DFT results

crystal & symmetry & case & functional & remark & result \\
\hline
Sn4S3Se4Te & P3m1 & - & r²SCAN+D3(BJ) & - & near-Fermi-level density of states (DOS, window half-width ≈ 0.4 eV) 0.112 states/eV per atom \\
NbO$_{6}$RuSr$_{2}$ & #127 & - & DFT (LDA) & - & near-Fermi-level density of states (DOS, window half-width ≈ 0.4 eV) 0.325 states/eV per atom; spin polarization near E$_{F}$ -19.64 %; maximum site-projected spin moment 0.629 μB; relative energy vs. I4/m ordering 33.14 meV/atom \\
Ni$_{5}$Pd$_{3}$Si$_{8}$ & #6 & - & DFT (PBE) & - & near-Fermi-level density of states (DOS, window half-width ≈ 0.4 eV) 0.302 states/eV per atom \\
B$_{3}$CoNi$_{2}$ & #63 & - & DFT (r2SCAN) & - & near-Fermi-level density of states (DOS, window half-width ≈ 0.4 eV) 0.377 states/eV per atom; relative energy vs. Amm2 ordering 0.730 meV/atom \\
ordered GeS$_{0.8}$Se$_{1.2}$ & #164 & - & rev-vdW-DF2 & - & near-Fermi-level density of states (DOS, window half-width ≈ 0.4 eV) 0.255 states/eV per atom \\
NbW3S7Se & P3m1 & +1% uniaxial strain along [1-100] & optB86b-vdW & - & near-Fermi-level density of states (DOS, window half-width ≈ 0.4 eV) 0.192 states/eV per atom \\
indium & #166 & - & r²SCAN+D3(BJ) & - & near-Fermi-level density of states (DOS, window half-width ≈ 0.4 eV) 0.396 states/eV per atom \\
rubidium graphite & #70 & - & LAK & doubtful & near-Fermi-level density of states (DOS, window half-width ≈ 0.4 eV) 0.173 states/eV per atom \\
Al$_{3}$C$_{4}$Ta$_{2}$ & #194 & - & DFT (LDA) & - & near-Fermi-level density of states (DOS, window half-width ≈ 0.4 eV) 0.134 states/eV per atom \\
ReSSe & #156 & on the lattice of WSSe & DFT (LDA) & - & near-Fermi-level density of states (DOS, window half-width ≈ 0.4 eV) 0.791 states/eV per atom; maximum site-projected spin moment 0.000 μB \\
Ga$_{3}$Hf$_{3}$Ti$_{2}$ & #193 & -1.6% biaxial strain in the (0001) plane & DFT (PBEsol) & - & near-Fermi-level density of states (DOS, window half-width ≈ 0.4 eV) 0.808 states/eV per atom; spin polarization near E$_{F}$ -3.67 %; maximum site-projected spin moment 0.237 μB; E(ε) − E(0) 9.260 meV/atom; mean in-plane stress σ$_{∥}$ (positive = tensile) -5.579 GPa \\
AlC$_{3}$TaZr & #12 & - & DFT (r2SCAN) & - & near-Fermi-level density of states (DOS, window half-width ≈ 0.4 eV) 0.174 states/eV per atom \\
HfMo$_{2}$N$_{3}$ & #194 & +1% biaxial strain in the (11-20) plane & DFT (PBEsol) & - & near-Fermi-level density of states (DOS, window half-width ≈ 0.4 eV) 0.337 states/eV per atom; E(ε) − E(0) 4.335 meV/atom; mean in-plane stress σ$_{∥}$ (positive = tensile) 6.914 GPa \\
δ′-niobium nitride & - & - & DFT (PBE) & - & near-Fermi-level density of states (DOS, window half-width ≈ 0.4 eV) 0.316 states/eV per atom \\
LiNa$_{2}$Te$_{3}$ & #63 & - & PW91 & - & near-Fermi-level density of states (DOS, window half-width ≈ 0.4 eV) 0.355 states/eV per atom \\
C$_{2}$N$_{5}$Ti$_{7}$ & #12 & C2/m order with 52% unlike pairs & optB88-vdW & - & near-Fermi-level density of states (DOS, window half-width ≈ 0.4 eV) 0.353 states/eV per atom \\
GeInMoS$_{8}$Y & #119 & - & SCAN & doubtful & near-Fermi-level density of states (DOS, window half-width ≈ 0.4 eV) 0.193 states/eV per atom \\
bismuth & #12 & - & PBE+D3(BJ) & - & near-Fermi-level density of states (DOS, window half-width ≈ 0.4 eV) 0.573 states/eV per atom \\
CoPtNi2Si4 & Pm & - & DFT (r2SCAN) & - & near-Fermi-level density of states (DOS, window half-width ≈ 0.4 eV) 0.270 states/eV per atom \\
Ge$_{2}$Li$_{7}$ & #65 & - & rev-vdW-DF2 & - & near-Fermi-level density of states (DOS, window half-width ≈ 0.4 eV) 0.162 states/eV per atom \\
Nb$_{3}$O$_{8}$Ru & #71 & on the lattice of HfNb3O8 & SCAN & - & near-Fermi-level density of states (DOS, window half-width ≈ 0.4 eV) 0.269 states/eV per atom \\
C$_{7}$Nb$_{3}$Ta$_{4}$ & #160 & -2% biaxial strain in the (0001) plane & DFT (PBEsol) & - & near-Fermi-level density of states (DOS, window half-width ≈ 0.4 eV) 0.321 states/eV per atom; E(ε) − E(0) 18.50 meV/atom; mean in-plane stress σ$_{∥}$ (positive = tensile) -13.73 GPa \\
Cd$_{6}$S$_{3}$Se$_{2}$Te & #10 & - & DFT (LDA) & - & near-Fermi-level density of states (DOS, window half-width ≈ 0.4 eV) 0.136 states/eV per atom \\
N$_{6}$Nb$_{4}$TaZr & #156 & - & DFT (PBE) & - & near-Fermi-level density of states (DOS, window half-width ≈ 0.4 eV) 0.417 states/eV per atom \\
NbMo3O8 & C2/m & - & DFT (PBEsol) & doubtful: the average over energy may be far from the value at the Fermi level itself, and can even change the other way & near-Fermi-level density of states (DOS, window half-width ≈ 0.4 eV) 0.418 states/eV per atom \\
klockmannite copper(II) selenide & - & - & rev-vdW-DF2 & - & near-Fermi-level density of states (DOS, window half-width ≈ 0.4 eV) 0.396 states/eV per atom \\
Ge$_{2}$PbSi & #1 & - & DFT (PBE) & - & near-Fermi-level density of states (DOS, window half-width ≈ 0.4 eV) 0.142 states/eV per atom \\
WMoN2 & C2/m & +1% uniaxial strain along [010], other dimensions held & DFT (PBE) & doubtful: the average over energy may be far from the value at the Fermi level itself, and can even change the other way & near-Fermi-level density of states (DOS, window half-width ≈ 0.4 eV) 0.463 states/eV per atom \\
Mo$_{2}$Te$_{8}$VW & #6 & - & r²SCAN+rVV10 & - & near-Fermi-level density of states (DOS, window half-width ≈ 0.4 eV) 0.348 states/eV per atom \\
AlB$_{2}$Ti$_{3}$ & #194 & on the lattice of Ti3AlC2 & DFT (PBE) & - & near-Fermi-level density of states (DOS, window half-width ≈ 0.4 eV) 0.650 states/eV per atom \\
GeNi$_{2}$Pt$_{2}$Si & #8 & - & DFT (LDA) & - & near-Fermi-level density of states (DOS, window half-width ≈ 0.4 eV) 0.337 states/eV per atom \\
V3AlC2 & P63/mmc & - & DFT (LDA) & - & near-Fermi-level density of states (DOS, window half-width ≈ 0.4 eV) 0.505 states/eV per atom \\